DFT results

demicheleite-(I) (bismuth thioiodide), (010) surface plane, 4.2-Å-thick slab
functional: r2SCAN
ionization potential: 6.7 eV
measured: BiSI (Pnma): ionisation energy = 6.1 eV (approximate; BiOI contamination observed on sample surface)

Zn, (10-10) film, about 12 Å thick
functional: PBE
work function: 4.2 eV

(100)-oriented Pd$_2$CaAs$_2$ surface [#139], 4.4-Å-thick slab
functional: PBE
work function: 4.2 eV

(110)-oriented NaK$_2$Cl$_3$ surface [#139], 6.2-Å-thick slab
functional: PBE
theoretical band gap: 4.8 eV

B2 HfCo [Pm-3m], (110) surface, 4.5 Å film
functional: PBE
work function: 3.8 eV

TiSn2S6 [C2/m], sheet, 2 layers
functional: PBE+D3(BJ)
mean electron mass: 1.01 electron masses

(010)-oriented ZnHgCdTe$_3$ surface [#44], 6.7-Å-thick slab
functional: HSE06@PBE
electron affinity: 3.6 eV

rhombohedral elemental antimony [#166]
functional: PW91
remark: doubtful
density of states within about 0.4 eV of the Fermi level: 0.141 states/eV per atom

Nb$_3$ZrC$_4$ [#166], C-site P (next to 3 Nb and 3 Zr), with 6.25% phosphorus
functional: r2SCAN
lattice constant a: 3.235 Å
lattice constant c: 31.71 Å
mean distance from the doped site to its 6 nearest neighbours: 2.452 Å
change in volume per atom: 2.751 %

In$_4$AsP$_2$N [#111]
functional: GFN1-xTB (tight binding)
bulk modulus: 64 GPa

MnCdTe$_2$ [#156]
functional: r2SCAN
remark: not the ground state
hole mass (harmonic mean over directions): 0.271 m_e
largest spin moment on one atom: 4.412 μB

Al2PAs [P3m1], (11-20) surface, 7.9 Å film
functional: HSEsol
theoretical band gap: 2.5 eV

VTiHfN$_3$ [#164], Ti-site Zr, with 16.7% zirconium
functional: r2SCAN
density of states within about 0.4 eV of the Fermi level: 0.511 states/eV per atom

(110)-oriented Al$_3$TaTi$_2$ surface [#47], 4.6-Å-thick slab
functional: RPBE
work function: 4.1 eV

(100)-oriented GaMnNi$_2$ surface [#139], 3.7-Å-thick slab
functional: SevenNet-l3i5 (machine-learned potential)
surface energy: 1.5 J/m²

(010)-oriented CuCoSi$_2$ surface [#31], 10.4-Å-thick slab
functional: PW91
work function: 4.6 eV

ordered Zr$_{0.5}$Ti$_{0.5}$Si [#11], neutral Ti monovacancy, 32 atoms per supercell, pure elements as reference
functional: PBEsol
defect formation energy: 3.5 eV

orthorhombic iron diselenide, neutral Fe antisite on the Se site, 24-site supercell
functional: PBE
remark: doubtful
net spin moment of the cell: 2 μB

TiZrBa$_2$O$_6$ [#99], O-site N (next to 1 Ti and 1 Zr), with 8.33% nitrogen
functional: PBE
remark: doubtful
largest spin moment on one atom: 0.485 μB

chalcopyrite silver gallium disulfide
functional: r2SCAN
theoretical widest gap near the Fermi level: 1.360 eV
theoretical gap between filled and empty levels: 1.360 eV
measured: band gap = 2.55 eV (chalcopyrite)

HfTiO4 [C2/m], Bi substituting for Ti, 16.7% Bi
functional: r2SCAN
net spin moment of the cell: 1 μB
largest spin moment on one atom: 0.193 μB

Mg5S3Se2 [R3m], (11-20) surface, 8.2 Å film
functional: HSE06
ionization potential: 7.0 eV

AlCuCo [#216], Al-site Zn, with 12.5% zinc
functional: PBEsol
density of states within about 0.4 eV of the Fermi level: 1.158 states/eV per atom
spin polarisation near the Fermi level: -53.18 %
net spin moment of the cell: 6.465 μB
largest spin moment on one atom: 0.864 μB

Ni$_2$CoSi$_6$ [#71]
functional: PW91
density of states within about 0.2 eV of the Fermi level: 0.145 states/eV per atom